Computed values

- NaSrCrF6 (P21/c): r²SCAN+U and HSE06 electronic part of the relative permittivity (ε_el) 2.12, lattice contribution to the static dielectric constant 5.99, RI 1.46, birefringence 0.019, sub-bandgap reflectance 0.035, electronic polarizability volume 8.02 Å³ per formula unit
- trigonal BaPdTeO6 (P312, #149), at a temperature of 300 K: DFT (r2SCAN) median mean free path of heat-carrying phonons 24 nm, median heat-carrier speed 2.5 km s⁻¹, median lifetime of the phonons responsible for heat conduction 12 ps
- orthorhombic Ba5P2O2 (Ima2, #46): r²SCAN+rVV10 and r²SCAN elastic stiffness constant C44 23.4 GPa, elastic stiffness constant C55 15.8 GPa, elastic stiffness constant C66 20.0 GPa
- Pb4Fe3O8Br (P4/mmm): r²SCAN+U magnetic moment per atom 0.00 μB per atom
- tetragonal NbRu (P4/mmm, #123): DFT (r2SCAN) Raman efficiency of the strongest peak 0 ×10⁻⁹ per cm per sr, total Raman scattering efficiency 0 ×10⁻⁹ per cm per sr
- tetragonal NiPdGe (P4/nmm, #129): DFT (r2SCAN) a-axis resistivity at 300 K 11 micro-ohm cm, electrical resistivity along the c axis at 300 K 12 micro-ohm cm
- monoclinic CuPtTeO6 (C2/c, #15), at a temperature of 300 K: DFT (r2SCAN) cubic force at classical thermal amplitudes (% of harmonic) 13, percentage contribution of four-phonon processes to the scattering of heat-carrying phonons 11, tunnelling contribution as a percentage of thermal conductivity 2
- spinel Na2WO4, at a temperature of 300 K: DFT (r2SCAN) cubic force at classical thermal amplitudes (% of harmonic) 15, percentage contribution of four-phonon processes to the scattering of heat-carrying phonons 11, tunnelling contribution as a percentage of thermal conductivity 13